Relaxed structures from a DFT study of In on Ge's site in Ge4SeS3 (P-1)

They can include metastable forms and reference structures, such as a clean host or a free molecule. Learned potentials proposed many of the starting structures, and made any amorphous part.

A periodic cell (Ge31InS24Se8, charge -1), relaxed in r2SCAN+rVV10:
64
Lattice="2.3529 -11.3034 -0.0003 -11.5463 -0.0593 -0.0006 -3.515 2.8268 -10.6645" pbc="T T T"
Ge -1.075 -7.353 -9.458
Ge -6.869 -7.44 -9.449
Ge -10.338 -4.638 -9.423
Ge -8.028 -1.805 -9.408
Ge -2.239 -1.74 -9.402
Ge -11.492 1.036 -9.411
Ge -4.492 -4.646 -9.295
Ge -5.665 1.058 -9.347
S -9.247 -7.854 -9.112
S -3.461 -7.826 -9.091
S -12.681 -5.046 -9.132
S -6.922 -5.035 -9.125
S -10.408 -2.203 -9.095
S -4.621 -2.201 -9.086
S -13.875 0.644 -9.122
S -8.063 0.617 -9.079
S -9.764 -5.038 -7.055
Se -6.382 -7.822 -6.953
Se -0.588 -7.759 -6.958
S -4.143 -5.015 -6.979
S -5.136 0.62 -7.002
S -10.936 0.652 -7.046
Se -7.513 -2.176 -6.925
Se -1.791 -1.98 -6.932
Ge -7.375 -4.709 -6.755
Ge -9.64 -7.42 -6.731
Ge -3.891 -7.36 -6.721
Ge -4.988 -1.789 -6.731
Ge -10.859 -1.737 -6.734
Ge -8.574 0.979 -6.728
Ge -2.755 1.005 -6.727
In -1.472 -4.695 -6.321
Ge -9.928 -9.543 -3.979
Ge -4.119 -9.519 -3.976
Ge -7.693 -6.774 -3.971
Ge -1.891 -6.75 -3.98
Ge -11.086 -3.911 -3.968
Ge -5.338 -3.864 -3.971
Ge -8.867 -1.152 -3.966
Ge -3.111 -1.07 -3.958
S -7.548 -9.178 -3.671
Se -10.941 -6.417 -3.702
Se -5.181 -6.39 -3.741
S -8.677 -3.543 -3.65
Se -12.143 -0.763 -3.748
Se -6.362 -0.74 -3.733
S -1.749 -9.177 -3.647
S -2.969 -3.471 -3.638
S -4.618 -9.175 -1.609
S 1.155 -9.161 -1.607
S -8.057 -6.356 -1.591
S -2.303 -6.308 -1.598
S -5.784 -3.526 -1.59
S -0.041 -3.495 -1.583
S -9.27 -0.701 -1.595
S -3.482 -0.675 -1.577
Ge -7.012 -9.58 -1.313
Ge -1.234 -9.557 -1.29
Ge -8.176 -3.938 -1.298
Ge -2.423 -3.899 -1.28
Ge -10.419 -6.813 -1.167
Ge -4.672 -6.754 -1.239
Ge -11.648 -1.14 -1.235
Ge -5.853 -1.112 -1.235

A periodic cell (Ge31InS24Se8, charge +1), relaxed in r2SCAN+rVV10:
64
Lattice="2.3529 -11.3034 -0.0003 -11.5463 -0.0593 -0.0006 -3.515 2.8268 -10.6645" pbc="T T T"
Ge -1.118 -7.375 -9.553
Ge -10.302 -4.619 -9.461
Ge -6.836 -7.433 -9.412
Ge -8.007 -1.78 -9.439
Ge -5.686 1.036 -9.384
Ge -4.489 -4.659 -9.269
Ge -2.187 -1.815 -9.331
Ge -11.438 0.972 -9.341
S -9.203 -7.9 -9.079
S -3.475 -7.838 -9.107
S -12.659 -5.056 -9.077
S -10.39 -2.207 -9.091
S -4.57 -2.232 -9.054
S -8.067 0.63 -9.084
S -6.901 -5.021 -9.03
S -13.82 0.557 -9.038
S -9.819 -5.032 -7.089
Se -0.596 -7.697 -7.036
S -10.887 0.579 -6.981
S -5.162 0.646 -7.015
Se -6.345 -7.842 -6.923
S -4.061 -5.093 -6.903
Se -7.509 -2.147 -6.942
Se -1.681 -2.083 -6.805
Ge -3.857 -7.474 -6.732
Ge -9.634 -7.421 -6.742
Ge -7.437 -4.666 -6.668
Ge -10.723 -1.806 -6.711
Ge -5.004 -1.763 -6.697
Ge -8.52 0.95 -6.707
Ge -2.814 1.045 -6.68
In -1.567 -4.722 -6.493
Ge -9.893 -9.577 -3.963
Ge -4.188 -9.475 -4
Ge -7.682 -6.798 -3.963
Ge -1.821 -6.674 -3.984
Ge -11.099 -4.005 -3.976
Ge -5.369 -3.848 -3.965
Ge -8.904 -1.106 -3.979
Ge -3.11 -1.033 -3.953
S -1.799 -9.043 -3.75
Se -6.382 -0.709 -3.77
S -7.528 -9.2 -3.657
Se -10.89 -6.487 -3.689
Se -5.182 -6.379 -3.717
S -8.777 -3.531 -3.71
Se -12.129 -0.794 -3.722
S -3.021 -3.424 -3.631
S -2.318 -6.274 -1.679
S -0.044 -3.531 -1.663
S -4.613 -9.166 -1.612
S 1.149 -9.171 -1.581
S -8.06 -6.357 -1.573
S -5.864 -3.495 -1.611
S -9.256 -0.72 -1.596
S -3.533 -0.602 -1.603
Ge -6.997 -9.603 -1.304
Ge -1.266 -9.488 -1.328
Ge -8.237 -3.929 -1.311
Ge -2.431 -3.867 -1.303
Ge -5.912 -1.062 -1.269
Ge -10.415 -6.826 -1.164
Ge -4.684 -6.754 -1.25
Ge -11.627 -1.161 -1.244

A periodic cell (Ge31InS24Se8, atomic moments summing to 0.7 μB), relaxed in r2SCAN+rVV10:
64
Lattice="2.3529 -11.3034 -0.0003 -11.5463 -0.0593 -0.0006 -3.515 2.8268 -10.6645" pbc="T T T"
Ge -1.096 -7.369 -9.482
Ge -6.859 -7.431 -9.437
Ge -10.314 -4.631 -9.429
Ge -8.022 -1.793 -9.422
Ge -2.217 -1.771 -9.373
Ge -11.47 1.019 -9.391
Ge -5.686 1.048 -9.368
Ge -4.492 -4.651 -9.289
S -9.233 -7.867 -9.099
S -3.47 -7.833 -9.094
S -12.669 -5.048 -9.097
S -6.909 -5.022 -9.077
S -10.402 -2.207 -9.091
S -4.597 -2.214 -9.076
S -13.854 0.607 -9.09
S -8.073 0.625 -9.084
S -9.784 -5.033 -7.059
Se -0.596 -7.733 -6.981
S -10.918 0.628 -7.026
S -5.15 0.634 -7.013
Se -6.373 -7.825 -6.942
S -4.106 -5.052 -6.94
Se -7.512 -2.156 -6.93
Se -1.734 -2.011 -6.869
Ge -9.637 -7.422 -6.734
Ge -3.884 -7.422 -6.717
Ge -7.402 -4.682 -6.708
Ge -10.785 -1.756 -6.719
Ge -4.999 -1.774 -6.721
Ge -8.556 0.973 -6.718
Ge -2.784 1.024 -6.713
In -1.561 -4.67 -6.449
Ge -9.912 -9.558 -3.972
Ge -4.152 -9.501 -3.982
Ge -7.687 -6.785 -3.966
Ge -1.866 -6.715 -3.968
Ge -11.094 -3.952 -3.972
Ge -5.346 -3.863 -3.976
Ge -8.882 -1.125 -3.97
Ge -3.103 -1.059 -3.962
S -7.54 -9.186 -3.666
S -1.775 -9.114 -3.689
Se -10.917 -6.448 -3.696
Se -5.177 -6.389 -3.734
S -8.733 -3.533 -3.677
Se -12.131 -0.776 -3.736
Se -6.367 -0.728 -3.748
S -2.984 -3.458 -3.649
S -4.619 -9.17 -1.605
S 1.157 -9.166 -1.596
S -8.056 -6.357 -1.582
S -2.308 -6.3 -1.621
S -5.816 -3.514 -1.605
S -0.037 -3.511 -1.623
S -9.262 -0.704 -1.593
S -3.498 -0.645 -1.594
Ge -7.008 -9.587 -1.308
Ge -1.243 -9.529 -1.306
Ge -8.196 -3.935 -1.303
Ge -2.422 -3.889 -1.296
Ge -5.872 -1.093 -1.252
Ge -10.415 -6.818 -1.173
Ge -4.682 -6.753 -1.244
Ge -11.635 -1.146 -1.239

A periodic cell (Ge31InS24Se8, charge -1), relaxed in r2SCAN+rVV10:
64
Lattice="2.3529 -11.3034 -0.0003 -11.5463 -0.0593 -0.0006 -3.515 2.8268 -10.6645" pbc="T T T"
In -12.513 -7.537 -9.715
Ge -6.826 -7.47 -9.377
Ge -10.331 -4.581 -9.352
Ge -8.029 -1.777 -9.406
Ge -2.213 -1.768 -9.387
Ge -11.482 1.028 -9.364
Ge -5.755 1.075 -9.364
Ge -4.481 -4.643 -9.347
S -9.225 -7.862 -9.077
S -3.609 -7.872 -9.116
S -6.877 -5.041 -9.067
S -12.676 -4.884 -9.078
S -10.389 -2.171 -9.061
S -4.593 -2.216 -9.08
S -13.859 0.605 -9.055
S -8.123 0.617 -9.054
S -9.757 -5.028 -7
S -3.961 -5.041 -7.005
S -10.963 0.636 -6.999
S -5.173 0.639 -7.009
Se -6.377 -7.799 -6.872
Se -0.585 -7.76 -6.899
Se -7.504 -2.156 -6.925
Se -1.755 -2.092 -6.882
Ge -3.826 -7.462 -6.776
Ge -9.643 -7.441 -6.694
Ge -7.384 -4.683 -6.709
Ge -1.576 -4.641 -6.746
Ge -10.801 -1.76 -6.685
Ge -4.995 -1.756 -6.72
Ge -8.596 0.985 -6.677
Ge -2.8 1.043 -6.675
Ge -9.948 -9.542 -3.985
Ge -4.121 -9.521 -3.985
Ge -7.692 -6.778 -3.966
Ge -1.886 -6.781 -4.035
Ge -11.096 -3.886 -3.968
Ge -5.304 -3.878 -3.964
Ge -8.875 -1.112 -3.955
Ge -3.085 -1.105 -3.963
Se -10.937 -6.413 -3.757
S -7.578 -9.174 -3.65
S -1.742 -9.181 -3.676
Se -5.179 -6.4 -3.721
S -8.717 -3.511 -3.668
S -2.932 -3.509 -3.656
Se -12.131 -0.76 -3.733
Se -6.362 -0.743 -3.742
S -4.568 -9.192 -1.62
S 1.106 -9.099 -1.626
S -8.099 -6.328 -1.593
S -2.287 -6.342 -1.621
S -5.791 -3.524 -1.6
S 0.008 -3.538 -1.607
S -9.26 -0.692 -1.581
S -3.485 -0.668 -1.585
Ge -7 -9.586 -1.274
Ge -1.269 -9.539 -1.306
Ge -10.487 -6.735 -1.257
Ge -8.189 -3.914 -1.309
Ge -2.377 -3.933 -1.302
Ge -4.645 -6.788 -1.237
Ge -11.623 -1.128 -1.209
Ge -5.854 -1.102 -1.245

A periodic cell (Ge31InS24Se8, charge +1), relaxed in r2SCAN+rVV10 with forces of up to 0.13 eV/Å left:
64
Lattice="2.3529 -11.3034 -0.0003 -11.5463 -0.0593 -0.0006 -3.515 2.8268 -10.6645" pbc="T T T"
In -12.729 -7.363 -9.898
Ge -6.799 -7.474 -9.403
Ge -10.289 -4.609 -9.391
Ge -4.511 -4.62 -9.36
Ge -13.753 -1.833 -9.41
Ge -7.978 -1.824 -9.395
Ge -5.686 1.002 -9.374
Ge -11.39 0.963 -9.286
S -3.562 -7.919 -9.159
S -12.67 -4.893 -9.16
S -6.886 -5.05 -9.054
S -10.352 -2.211 -9.088
S -4.597 -2.203 -9.069
S -8.055 0.581 -9.071
S -9.146 -7.923 -9.035
S -13.787 0.577 -9.049
Se -0.545 -7.789 -7.255
S -3.952 -5.053 -7.022
S -9.768 -5.048 -7.042
S -5.144 0.624 -7.029
Se -6.293 -7.845 -6.91
Se -7.489 -2.191 -6.902
Se -1.727 -2.12 -6.913
S -10.88 0.579 -6.936
Ge -3.766 -7.455 -6.76
Ge -1.578 -4.669 -6.755
Ge -9.664 -7.441 -6.716
Ge -7.389 -4.725 -6.699
Ge -10.755 -1.834 -6.705
Ge -4.966 -1.778 -6.707
Ge -8.496 0.946 -6.698
Ge -2.779 1.049 -6.727
Ge -8.772 -1.203 -4.091
Ge -4.229 -9.527 -3.953
Ge -11.064 -3.855 -3.955
Ge -5.286 -3.874 -3.973
Ge -3.074 -1.079 -3.972
Ge -9.93 -9.522 -3.939
Ge -7.711 -6.766 -3.911
Ge -2.006 -6.671 -3.919
S -1.877 -9.082 -3.655
Se -11.01 -6.382 -3.74
Se -5.19 -6.409 -3.722
S -8.678 -3.579 -3.665
S -2.91 -3.477 -3.654
Se -6.307 -0.744 -3.737
Se -12.111 -0.724 -3.63
S -7.575 -9.178 -3.513
S -9.16 -0.784 -1.653
S 1.035 -9.063 -1.584
S -8.107 -6.351 -1.562
S -5.75 -3.547 -1.6
S -3.482 -0.635 -1.612
S -4.72 -9.193 -1.528
S -2.345 -6.277 -1.543
S -0.001 -3.411 -1.517
Ge -7.005 -9.754 -1.264
Ge -1.349 -9.53 -1.301
Ge -8.145 -3.929 -1.281
Ge -2.443 -3.841 -1.277
Ge -10.506 -6.685 -1.248
Ge -4.737 -6.719 -1.213
Ge -11.474 -1.114 -1.233
Ge -5.829 -1.13 -1.228

A periodic cell (Ge31InS24Se8, atomic moments summing to 0.7 μB), relaxed in r2SCAN+rVV10:
64
Lattice="2.3529 -11.3034 -0.0003 -11.5463 -0.0593 -0.0006 -3.515 2.8268 -10.6645" pbc="T T T"
In -12.614 -7.46 -9.696
Ge -6.837 -7.465 -9.403
Ge -10.301 -4.593 -9.374
Ge -4.496 -4.635 -9.357
Ge -8.018 -1.794 -9.418
Ge -2.234 -1.751 -9.413
Ge -5.738 1.035 -9.378
Ge -11.469 1.01 -9.335
S -9.215 -7.878 -9.053
S -3.578 -7.896 -9.139
S -6.886 -5.041 -9.07
S -12.665 -4.899 -9.121
S -10.38 -2.19 -9.081
S -4.606 -2.212 -9.083
S -8.106 0.606 -9.072
S -13.855 0.618 -9.046
Se -0.573 -7.772 -6.991
S -9.759 -5.032 -7.019
S -3.952 -5.049 -7.018
S -10.938 0.613 -6.981
S -5.178 0.631 -7.021
Se -6.345 -7.816 -6.903
Se -7.509 -2.166 -6.929
Se -1.751 -2.104 -6.914
Ge -3.809 -7.461 -6.767
Ge -1.575 -4.646 -6.751
Ge -9.638 -7.434 -6.691
Ge -7.384 -4.69 -6.709
Ge -10.789 -1.789 -6.701
Ge -4.999 -1.766 -6.719
Ge -8.562 0.97 -6.696
Ge -2.81 1.032 -6.68
Ge -9.939 -9.528 -3.967
Ge -4.173 -9.526 -3.979
Ge -1.942 -6.733 -3.983
Ge -11.093 -3.873 -3.968
Ge -5.302 -3.878 -3.971
Ge -8.843 -1.146 -4.011
Ge -3.092 -1.099 -3.968
Ge -7.699 -6.767 -3.947
Se -10.971 -6.4 -3.753
Se -6.347 -0.746 -3.752
S -1.806 -9.137 -3.675
Se -5.184 -6.403 -3.73
S -8.712 -3.537 -3.674
S -2.93 -3.499 -3.657
Se -12.132 -0.741 -3.7
S -7.574 -9.17 -3.606
S -4.641 -9.188 -1.589
S 1.075 -9.09 -1.61
S -8.102 -6.338 -1.585
S -2.309 -6.317 -1.594
S -5.787 -3.528 -1.604
S -0.007 -3.482 -1.573
S -9.227 -0.729 -1.62
S -3.493 -0.655 -1.601
Ge -7.01 -9.645 -1.282
Ge -1.299 -9.536 -1.31
Ge -10.492 -6.724 -1.259
Ge -8.18 -3.919 -1.307
Ge -2.412 -3.897 -1.291
Ge -5.857 -1.11 -1.25
Ge -4.684 -6.758 -1.234
Ge -11.578 -1.125 -1.234

A periodic cell (Ge31InS24Se8, charge -1), relaxed in r2SCAN+rVV10:
64
Lattice="2.3529 -11.3034 -0.0003 -11.5463 -0.0593 -0.0006 -3.515 2.8268 -10.6645" pbc="T T T"
Ge -6.862 -7.414 -9.482
Ge -1.052 -7.407 -9.437
Ge -10.296 -4.638 -9.366
Ge -4.516 -4.614 -9.393
Ge -8.021 -1.792 -9.421
Ge -2.284 -1.722 -9.432
Ge -11.5 1.04 -9.371
Ge -5.673 1.002 -9.359
S -9.269 -7.858 -9.062
S -3.415 -7.877 -9.057
S -12.681 -5.039 -9.074
S -6.901 -5.01 -9.083
S -10.402 -2.215 -9.084
S -4.653 -2.15 -9.076
S -8.075 0.62 -9.07
S -13.879 0.625 -9.045
Se -6.327 -7.796 -6.961
S -9.753 -5.042 -7.007
S -3.981 -5.025 -6.999
S -10.943 0.618 -7.02
S -5.181 0.64 -6.99
Se -0.593 -7.741 -6.931
Se -7.529 -2.156 -6.926
Se -1.771 -2.104 -6.94
Ge -9.625 -7.445 -6.698
Ge -3.817 -7.423 -6.693
Ge -7.382 -4.679 -6.711
Ge -1.618 -4.631 -6.691
Ge -10.805 -1.78 -6.716
Ge -5.015 -1.761 -6.707
Ge -8.568 0.991 -6.702
Ge -2.818 1.039 -6.648
Ge -4.143 -9.513 -3.996
Ge -7.666 -6.781 -3.999
Ge -1.934 -6.755 -4.003
Ge -11.112 -3.904 -3.955
Ge -5.308 -3.893 -4.006
Ge -9.91 -9.512 -3.913
Ge -8.872 -1.107 -3.945
Ge -3.124 -1.093 -3.911
Se -12.142 -0.75 -3.752
S -7.508 -9.178 -3.718
S -1.814 -9.122 -3.736
Se -10.956 -6.423 -3.738
Se -5.162 -6.415 -3.749
S -8.741 -3.513 -3.665
S -2.946 -3.519 -3.713
Se -6.357 -0.749 -3.746
S -4.626 -9.175 -1.597
S 1.316 -9.124 -1.566
S -8.047 -6.329 -1.617
S -2.319 -6.305 -1.617
S -5.804 -3.567 -1.628
S -0.059 -3.472 -1.597
S -3.477 -0.823 -1.574
S -9.286 -0.668 -1.585
Ge -7.036 -9.535 -1.341
Ge -10.391 -6.826 -1.251
Ge -8.182 -3.931 -1.322
Ge -2.461 -3.88 -1.338
Ge -5.809 -1.162 -1.26
Ge -11.666 -1.108 -1.269
Ge -4.675 -6.764 -1.247
In -1.351 -9.449 -1.03

A periodic cell (Ge31InS24Se8, charge +1), relaxed in r2SCAN+rVV10:
64
Lattice="2.3529 -11.3034 -0.0003 -11.5463 -0.0593 -0.0006 -3.515 2.8268 -10.6645" pbc="T T T"
Ge -12.53 -7.479 -9.455
Ge -6.846 -7.256 -9.456
Ge -8.057 -1.768 -9.46
Ge -10.308 -4.618 -9.367
Ge -4.676 -4.616 -9.4
Ge -13.743 -1.871 -9.444
Ge -5.647 0.948 -9.377
Ge -11.392 0.983 -9.399
S -4.622 -2.26 -9.152
S -3.341 -7.922 -9.1
S -9.118 -7.844 -9.15
S -12.676 -5.068 -9.06
S -10.432 -2.196 -9.082
S -13.794 0.565 -9.123
S -8.059 0.647 -9.083
S -7.01 -4.926 -9.018
Se -6.296 -7.787 -7.073
S -4.008 -5.041 -7.139
Se -0.485 -7.827 -6.956
S -9.812 -5.032 -6.989
S -10.921 0.628 -7.029
S -5.096 0.589 -7.028
Se -7.549 -2.101 -6.943
Se -1.768 -2.141 -6.93
Ge -2.702 0.946 -6.754
Ge -9.551 -7.43 -6.718
Ge -3.806 -7.42 -6.732
Ge -1.632 -4.664 -6.711
Ge -10.797 -1.78 -6.707
Ge -5.02 -1.811 -6.723
Ge -8.544 0.979 -6.731
Ge -7.471 -4.603 -6.592
Ge -4.08 -9.51 -3.951
Ge -7.763 -6.739 -3.954
Ge -11.128 -3.894 -3.969
Ge -5.337 -3.838 -3.985
Ge -8.876 -1.081 -3.965
Ge -9.996 -9.526 -3.902
Ge -1.929 -6.795 -3.903
Ge -3.111 -1.083 -3.91
Se -5.231 -6.37 -3.819
S -7.611 -9.132 -3.682
Se -10.972 -6.42 -3.71
S -8.747 -3.494 -3.689
S -2.963 -3.504 -3.676
Se -12.146 -0.749 -3.726
Se -6.353 -0.728 -3.725
S -1.802 -9.125 -3.337
S -4.703 -9.126 -1.648
S -8.097 -6.302 -1.581
S -2.386 -6.296 -1.592
S -5.841 -3.531 -1.599
S -0.043 -3.49 -1.606
S -9.271 -0.669 -1.603
S 1.263 -9.086 -1.491
S -3.492 -0.839 -1.504
Ge -7.061 -9.545 -1.323
Ge -4.77 -6.708 -1.327
Ge -8.228 -3.888 -1.33
Ge -2.453 -3.873 -1.312
Ge -10.449 -6.757 -1.224
Ge -11.629 -1.14 -1.248
Ge -5.865 -1.141 -1.243
In -1.139 -9.671 -0.822

A periodic cell (Ge31InS24Se8, atomic moments summing to 0.7 μB), relaxed in r2SCAN+rVV10:
64
Lattice="2.3529 -11.3034 -0.0003 -11.5463 -0.0593 -0.0006 -3.515 2.8268 -10.6645" pbc="T T T"
Ge -12.584 -7.462 -9.456
Ge -6.849 -7.367 -9.457
Ge -10.292 -4.632 -9.368
Ge -4.573 -4.605 -9.388
Ge -8.037 -1.78 -9.436
Ge -2.259 -1.746 -9.443
Ge -11.465 1.024 -9.386
Ge -5.672 0.986 -9.363
S -9.213 -7.851 -9.102
S -3.391 -7.893 -9.081
S -12.675 -5.045 -9.075
S -6.946 -4.979 -9.06
S -10.414 -2.21 -9.091
S -4.647 -2.185 -9.117
S -13.857 0.614 -9.084
S -8.076 0.635 -9.079
S -3.989 -5.026 -7.054
Se -6.316 -7.802 -6.998
Se -0.548 -7.776 -6.952
S -9.772 -5.029 -7.003
S -10.941 0.632 -7.027
S -5.151 0.639 -6.999
Se -7.539 -2.137 -6.941
Se -1.771 -2.12 -6.947
Ge -9.595 -7.431 -6.716
Ge -3.807 -7.422 -6.724
Ge -7.408 -4.653 -6.673
Ge -1.621 -4.643 -6.71
Ge -10.807 -1.771 -6.724
Ge -5.022 -1.769 -6.72
Ge -8.564 0.977 -6.718
Ge -2.769 1.003 -6.703
Ge -4.146 -9.514 -4.039
Ge -7.717 -6.762 -3.981
Ge -1.922 -6.744 -4.001
Ge -11.117 -3.885 -3.979
Ge -5.321 -3.859 -3.999
Ge -8.877 -1.105 -3.964
Ge -9.95 -9.512 -3.939
Ge -3.119 -1.11 -3.921
Se -5.201 -6.384 -3.784
Se -6.36 -0.733 -3.75
S -7.565 -9.159 -3.704
S -1.813 -9.12 -3.68
Se -10.957 -6.408 -3.743
S -8.745 -3.511 -3.684
S -2.951 -3.524 -3.691
Se -12.151 -0.739 -3.744
S -4.651 -9.16 -1.671
S 1.277 -9.094 -1.556
S -8.068 -6.313 -1.605
S -2.322 -6.327 -1.63
S -5.823 -3.547 -1.618
S -0.041 -3.482 -1.608
S -3.484 -0.824 -1.551
S -9.278 -0.673 -1.6
Ge -7.03 -9.548 -1.337
Ge -10.422 -6.777 -1.253
Ge -4.698 -6.752 -1.302
Ge -8.206 -3.907 -1.328
Ge -2.435 -3.899 -1.32
Ge -5.844 -1.151 -1.263
Ge -11.649 -1.124 -1.266
In -1.28 -9.533 -1.095

A periodic cell (Ge71InS54Se18, charge -1), relaxed in r2SCAN+rVV10:
144
Lattice="6.8548 8.5378 -10.6638 6.9353 8.5062 10.6651 10.3842 -8.4173 -10.6642" pbc="T T T"
Ge 14.57 1.164 -17.378
Ge 14.272 -0.905 -14.66
Ge 16.491 1.84 -14.655
Ge 13.098 4.73 -14.638
Ge 18.862 4.752 -14.627
S 16.595 -0.521 -14.396
Se 13.245 2.203 -14.403
S 15.46 5.108 -14.339
S 21.234 5.141 -14.335
S 11.487 -3.416 -12.254
S 13.756 -0.599 -12.261
S 10.33 2.23 -12.262
S 16.086 2.275 -12.262
S 12.599 5.04 -12.267
S 18.364 5.09 -12.264
Ge 11.378 -0.989 -11.974
Ge 10.214 4.647 -11.973
Ge 15.972 4.683 -11.976
Ge 13.719 1.816 -11.914
Ge 12.542 7.458 -11.916
Ge 18.301 7.502 -11.916
Ge 15.085 -1.636 -9.471
Ge 10.498 -7.337 -9.432
Ge 12.806 -4.496 -9.375
Ge 9.324 -1.692 -9.419
Ge 11.651 1.133 -9.367
Ge 17.412 1.167 -9.398
Ge 8.141 3.972 -9.415
Ge 13.917 3.998 -9.423
Ge 19.664 4.042 -9.432
Ge 10.464 6.791 -9.36
Ge 16.253 6.812 -9.36
Ge 22.015 6.844 -9.371
S 10.422 -4.923 -9.079
S 12.662 -2.088 -9.084
S 9.266 0.729 -9.077
S 15.034 0.767 -9.084
S 11.54 3.557 -9.084
S 17.293 3.639 -9.087
S 8.08 6.385 -9.059
S 13.861 6.413 -9.077
S 19.627 6.459 -9.074
S 10.367 9.213 -9.079
S 16.137 9.24 -9.078
S 21.913 9.266 -9.083
S 7.573 -4.971 -7.006
S 6.411 0.678 -7.005
S 12.172 0.711 -7.011
S 5.206 6.338 -7.014
S 10.992 6.367 -7.008
S 16.758 6.419 -6.994
Se 9.78 -2.073 -6.924
Se 8.626 3.577 -6.934
Se 14.401 3.597 -6.94
Se 7.446 9.236 -6.945
Se 13.229 9.245 -6.939
Se 18.998 9.282 -6.942
Ge 9.944 -4.603 -6.702
Ge 6.542 -1.726 -6.708
Ge 12.296 -1.699 -6.729
Ge 8.78 1.049 -6.704
Ge 14.545 1.067 -6.712
Ge 5.348 3.935 -6.71
Ge 11.135 3.964 -6.715
Ge 16.909 4.012 -6.726
Ge 7.573 6.709 -6.677
Ge 13.365 6.72 -6.706
Ge 19.135 6.757 -6.697
Ge 9.953 9.626 -6.708
Ge 15.738 9.639 -6.71
Ge 8.457 -1.027 -3.954
Ge 14.235 -0.996 -3.963
Ge 5.068 1.828 -3.988
Ge 10.817 1.895 -3.954
Ge 16.601 1.921 -3.97
Ge 18.853 4.682 -3.95
Ge 15.419 7.574 -3.964
Ge 11.913 10.302 -3.969
Ge 17.672 10.32 -3.967
Ge 14.253 13.221 -3.965
Ge 7.262 4.602 -3.89
Ge 13.045 4.663 -3.947
Ge 9.671 7.565 -3.901
Se 5.201 -0.698 -3.743
Se 10.968 -0.635 -3.737
S 7.439 2.165 -3.7
S 13.191 2.257 -3.66
S 18.97 2.273 -3.668
Se 4.035 4.974 -3.734
Se 9.783 5.021 -3.726
Se 15.558 5.045 -3.735
S 12.079 7.901 -3.699
S 17.792 7.923 -3.673
Se 8.629 10.649 -3.738
Se 14.419 10.7 -3.742
S 16.623 13.577 -3.667
S 2.278 -0.664 -1.589
S 8.052 -0.639 -1.591
S 13.822 -0.593 -1.593
S 4.555 2.112 -1.615
S 10.319 2.212 -1.592
S 16.105 2.234 -1.6
S 6.898 4.857 -1.554
S 12.639 5.072 -1.585
S 9.331 7.872 -1.561
S 14.945 7.887 -1.598
S 11.526 10.732 -1.601
S 13.76 13.54 -1.595
Ge 2.177 1.756 -1.315
Ge 7.922 1.803 -1.331
Ge 13.717 1.83 -1.31
Ge 4.559 4.522 -1.255
Ge 10.258 4.635 -1.256
Ge 16.05 4.653 -1.254
Ge 12.531 7.503 -1.331
Ge 9.169 10.231 -1.255
Ge 14.89 10.296 -1.252
Ge 11.374 13.136 -1.314
Ge 13.696 15.951 -1.243
In 6.672 7.538 -1.024
Ge 5.887 1.113 1.241
Ge 11.651 1.145 1.238
Ge 10.507 6.784 1.241
Ge 8.224 3.905 1.3
Ge 13.984 3.961 1.301
Ge 12.817 9.607 1.302
S 5.828 3.523 1.598
S 11.598 3.56 1.598
S 8.143 6.321 1.604
S 13.879 6.378 1.591
S 10.433 9.207 1.598
S 12.702 12.03 1.586
S 2.959 3.491 3.651
S 8.741 3.504 3.666
Se 5.193 6.371 3.716
Se 10.967 6.391 3.736
S 7.561 9.141 3.659
Se 9.777 12.043 3.719
Ge 5.329 3.852 3.963
Ge 11.111 3.867 3.972
Ge 7.694 6.75 3.97
Ge 9.923 9.516 3.964
Ge 9.627 7.439 6.707
Se 6.36 7.81 6.937
